Simulation summary

Al3BN2P2 (P3m1)
functional: LAK
formation energy: -0.8 eV per atom

NiGe (P213)
functional: SCAN
remark: doubtful: it includes the strain energy of another functional's geometry
formation energy: -0.2 eV per atom

Zn3Cd3SeTe5 (P2/m)
functional: PET-OMAD-S (machine-learned potential)
formation energy: -0.2 eV per atom

Cs2PbCl2At2 (I4/mmm)
functional: PET-MAD-S 1.6 (machine-learned potential)
formation energy: -1.6 eV per atom

FeCoSe (P-3m1)
functional: HSE06+D3(BJ)
remark: doubtful: it includes the strain energy of another functional's geometry
formation energy: -0.3 eV per atom

Mg2ZrGeO6 (R3)
functional: GGA-PBEsol
formation energy: -2.7 eV per atom

SnC2N4 (Pn-3m)
functional: MACE-MPA-0 (machine-learned potential)
formation energy: 0.2 eV per atom

CaTl2Bi2 (P63/mmc)
functional: r²SCAN-L
remark: doubtful: it includes the strain energy of another functional's geometry
formation energy: -0.2 eV per atom

Zn2MgCa3N2As2 (Pm)
functional: PET-OMat-S (machine-learned potential)
formation energy: -0.8 eV per atom

Bi3Ag4SbO4S4 (I4mm)
functional: vdW-DF-cx
remark: doubtful: it includes the strain energy of another functional's geometry
formation energy: -0.8 eV per atom

Ru6TiGe6 (P6/mmm)
functional: GGA-PBEsol
formation energy: -0.2 eV per atom

CdCa3O (Pm-3m)
functional: r²SCAN
formation energy: -1.4 eV per atom